pristine W(110), (cyclopentadienyl)tris(dimethylamido)hafnium adsorbed on a full inhibitor layer of 1-octanethiol (bound by OctSH → C8H17S* + ½ H2; 6.1 per nm²), 1.48 nm² supercell, gas pressure 10 Pa / transition-state theory on rev-vdW-DF2//r²SCAN+rVV10 (remark: not checked against measurements; with estimated vibrations) / log10 of the equilibrium fractional coverage by the intact molecule at 250 °C, ignoring reactions -11.9
adsorbate-free amorphous HfO2, tricarbonyl(trimethylenemethane)ruthenium adsorbed on a full inhibitor layer of (dimethylamino)trimethylsilane (bound by SiMe3(NMe2) → SiC3H9* + C2H6N*; 0.8 per nm²), 1.19 nm² supercell, gas pressure 10 Pa / transition-state theory on r²SCAN+rVV10 (remark: not checked against measurements; one patch of a glass that a learned potential made; with estimated vibrations) / log10 of the equilibrium fractional coverage by the intact molecule at 250 °C, ignoring reactions -4.2